Calculated properties

At the r²SCAN+rVV10 level, an inhibitor layer of benzotriazole (bound by benzotriazole + OH* → C6H4N3* + H2O) on methyl-functionalized amorphous SiO2 (model of SiOCH) with 2.8 Si-CH3/nm² and 1.4 OH/nm² (1.45 nm² cell) (remark: this method missed its lab check on layers' densities and losses; another form might fill its gaps; one patch of a glass that a learned potential made; the full layer is unfavourable at 200 °C and 100 Pa; the slab may have a lower form; this layer may not form) shows a reaction energy per added molecule (from 0 to 0.7 per nm²) of 0.33 eV and a reaction energy per added molecule (from 0.7 to 1.4 per nm²) of 1.65 eV.